Computed values

r2SCAN with HSE06 band edges run on GaAl3P4 (space group P-43m, No. 215), rhodium dopant on a gallium site (RhGa), ordered phase of the alloy, optimal growth conditions for incorporation, chemical potentials of -1.3 eV (Rh) and -0.59 eV (Ga) relative to their elemental references (remark: an unsure finite-size correction; not checked against measurements) finished: defect formation energy at the valence band maximum (q = -3) = 9.46 eV
r2SCAN molecular dynamics run on (0001) surface of α-quartz SiO2, originally bare and siloxane-terminated, then dosed with 4.9 HF per nm², recoil ejection of Si(OH)2 from the surface, 19.47 eV center-of-mass recoil of Si(OH)2 along the outward normal, with its Si atom 1.32 Å below the highest atom and 2 Si-O bonds to the substrate, cell area 1.44 nm², T = 0 K, one trajectory finished: change in potential energy ΔU at t = 110.17 fs = 12.46 eV, change in potential energy ΔU at t = 140.72 fs = 12.13 eV, change in potential energy ΔU at t = 176.39 fs = 13.42 eV
harmonic transition-state theory on optB88-vdW//rev-vdW-DF2 run on the reaction Al(C2H5)2* → Al(C2H5)* + C2H5* on Al-terminated NiAl(100) (remark: the same calculation in rev-vdW-DF2 missed its lab check on barriers) finished: log10 of the forward rate coefficient in s⁻¹ at 200 °C = 11.6, log10 of the forward rate coefficient in s⁻¹ at 300 °C = 11.8, log10 of the forward rate coefficient in s⁻¹ at 400 °C = 11.9, log10 of the backward rate constant in site⁻¹ s⁻¹ at 300 °C and unit coverages = 3.9
B3LYP-D4/C-PCM run on first intermediate of F⁻ attack on the Si-O bond of the SiO2 cluster model SiF3-OSi(OH)3 in aqueous solution, 4 further explicit waters, etchant at 1 mol/L, associative path; at this point: adduct finished: Si–O distance to the leaving group = 1.631 Å
r2SCAN+rVV10 run on a-Ga2O3, reaction Ga-O + H2S → Ga-SH + H-O of one molecule with one Ga-O bond, bond selected as typical, Ga–O distance 2.01 Å, first shell of 6 O for the attacked Ga and 3 Ga for the leaving O, Ga–O–Ga angles involving the bond 107°, 131° (remark: a learned potential made the glass; other bonds change too) finished: ZPE correction to the energy of the reactant complex (relative to the isolated molecule and pristine glass) = 0.13 eV, zero-point vibrational energy (ZPVE) correction to the saddle-point energy relative to the free molecule and the gas-free glass = 0.08 eV, ZPE correction to ΔE_rxn (relative to the separated gas molecule and glass) = 0.19 eV
optB88-vdW//rev-vdW-DF2 run on the reaction W((CH3)3CN)2(N(CH3)2)2* → W((CH3)3CN)(N(CH3)2)2* + (CH3)3CN* on Si-terminated tetragonal WSi2(112) (remark: the same calculation in rev-vdW-DF2 missed its lab check) finished: barrier height from the adsorbed reactant to the transition state = 2.07 eV
r2SCAN+rVV10 run on monoclinic (P21/c) Hf0.5Zr0.5O2 with Se on 1.56% of the anion sites, stress-free, one quasi-random Hf16Zr16O63Se cell finished: direction-averaged clamped-strain static permittivity = 19.4, lowest eigenvalue of the clamped static dielectric tensor = 15.9, intermediate principal clamped static permittivity ε^S = 20.3, largest eigenvalue of the static dielectric tensor at fixed strain = 22.1
PBE0-D3(BJ)/SMD//B3LYP-D4 run on the aqueous cleavage of the Ga-N bond of Ga(OH)F(H2O)-NHGa(OH)2(H2O) (a cluster model of GaN) by water, 3 further explicit waters, in pure water, hydrolysis (remark: this method missed its lab check; the change with temperature is unreliable; the metal has fewer neighbors than in many solids, so may react far more easily than its film; the metal may hold too few waters; ωB97M-V's barriers on metals are below measured ones; forms with a further bridge, which can be much lower, were left out) finished: log10 of the Eyring rate constant per bond (s⁻¹) in pure water at 80 °C = 4.1, log10 of the Eyring rate constant per bond (s⁻¹) in pure water at 160 °C = 4.1
DFT (r2SCAN) run on InP (space group F-43m), Ni on In's site at the P core of the 30° Shockley partial, Burgers vector 1/6⟨112⟩, line along ⟨110⟩, glide plane (111), core structure: glide set, with its core atoms paired along the line, one defect per 16.7 Å of line finished: nearest-neighbor distance of Ni in bulk, q = -1 = 2.32 Å, Löwdin atomic charge on Ni in the bulk (q = -1) = 0.86 e, local magnetic moment of Ni in the bulk host, charge state -1 (Hirshfeld partitioning) = 1.29 μ_B
ωB97M-V/C-PCM//B3LYP-D4 run on the aqueous cleavage of the Ga-O bond of Ga(OH)2(H2O)-OIn(OH)2(H2O) (a cluster model of an oxide of In, Ga, Zn or Sn, such as IGZO or ITO) by H2O2 (keeping its O-O bond), 3 further explicit waters, etchant at 1 mol/L, a path on which the metal first binds the new group (remark: this method missed its lab check; includes the metal's uptake of water; the metal may hold too few waters; forms with a further bridge, which can be much lower, were left out) finished: relative Gibbs energy of the pre-reactive complex (25 °C, separated reactants as zero) = -66.7 kJ mol⁻¹, Gibbs free energy of the first transition state (Ga-O bond formation and H transfer) relative to the separated reactants at 25 °C = -47.5 kJ mol⁻¹, G_rel of the intermediate after coordination of a new non-water ligand to the metal and before bond cleavage (25 °C, reference: separated reactants) = -60.0 kJ mol⁻¹, ΔG_TS2 relative to the free reactants (Ga-O breaking, T = 25 °C) = -17.9 kJ mol⁻¹, Gibbs free energy change from the separated reactants to the product complex at 25 °C = -40.3 kJ mol⁻¹
r2SCAN on HSE06 geometries run on hexagonal La2O3 (space group P-3m1, No. 164), vacancy–nitrogen complex (VO–NO), charge 0, spin 1/2, on the O site with 6 La at a mean 2.73 Å and the O site with 4 La at a mean 2.39 Å, about Cs symmetry, nucleus: La with 1 N at 2.33 Å and 5 O at 2.33 to 2.84 Å, 4.09 Å from the atom with the most spin, mean of 2 alike (remark: the isotropic part lacks core polarization) finished: isotropic HFCC for lanthanum-139 = 125 MHz, anisotropic ¹³⁹La hyperfine coupling constant b (A∥ = a + 2b) = 19.2 MHz
r2SCAN+rVV10 run on clean MgO(100), C atom (bonded to 3 H and N; one of 2 alike) of intact adsorbed SiH3(NMe2), areal coverage of 0.71 per square nanometer finished: shortest C–H bond = 1.09 Å, longest C–H bond length = 1.10 Å, carbon–nitrogen bond length = 1.46 Å, vertical position with respect to the top non-H surface atom prior to adsorption = 3.0 Å